Computed values

r2SCAN+rVV10 run on Ca-Hf co-doped wurtzite AlN with 16.7% Ca and 16.7% Hf on the cation sites, (0001) film, -1% biaxial strain, one Al32Ca8Hf8N48 SQS finished: mean Born effective charge of Al (perpendicular to c) = 2.62 e, mean Born effective charge of Al (along c) = 2.73 e, mean Born effective charge of Ca (perpendicular to c) = 2.19 e, mean Born effective charge of Ca (along c) = 2.23 e, mean Born effective charge of Hf (perpendicular to c) = 3.50 e, mean Born effective charge of Hf (along c) = 3.75 e
r2SCAN+rVV10 with PBEsol's Born charges and ε∞ run on perovskite cell of 8 CaTiO3 units with co-substitution of 6 Ca by La and 6 Ti by Al, one quasi-random cell, stress-free, space group Amm2, pseudocubic axes a ≤ b ≤ c, single domain at 0 K and fixed strain (remark: not checked against measurements; r2SCAN+rVV10 overestimates undoped CaTiO3's permittivity) finished: permittivity between fields of ±1 MV/cm (along a) = 37.0, polarization induced by 1 MV/cm (along a) = 3.19 μC/cm², energy density stored at 1 MV/cm (along a) = 1.60 J/cm³
transition-state theory on optB88-vdW//r2SCAN+rVV10 run on β-Si3N4(0001) with 6.0 OH and 6.0 NH per nm², carrying the product of Ru(dmbd)(CO)3 → Ru(dmbd)(CO)2* + CO, reaction Ru(dmbd)(CO)2* + H2 → RuH(CO)2(dmbd·H)*, 1.50 nm² slab cell, gas phase at 10 Pa (remark: not checked against measurements; a lower path may exist; the product can fall back, so it assumes a further step that takes 1 s; the saddle may be that of another motion; the slab has a lower form) finished: log10 of the net rate per site in s⁻¹, ignoring competing reactions (150 °C) = -6.3, log10 of the net rate per site in s⁻¹, ignoring competing reactions (250 °C) = -7.1, log10 of the net rate per site in s⁻¹, ignoring competing reactions (350 °C) = -7.6, log10 of the net rate per site in s⁻¹, ignoring competing reactions (450 °C) = -8.0
DD-RSH-CAM run on LiNbO3-type LiTaO3, Ru substituting for Li finished: distance from the Ru atom to its nearest neighbour, O (charge +2) = 2.00 Å, displacement of the Ru atom from the lattice site (charge +2) = 0.33 Å, distance from the Ru atom to its nearest neighbour, O (charge +1) = 2.08 Å, displacement of the Ru atom from the lattice site (charge +1) = 0.38 Å, distance from the Ru atom to its nearest neighbour, O (charge 0) = 2.11 Å, displacement of the Ru atom from the lattice site (charge 0) = 0.42 Å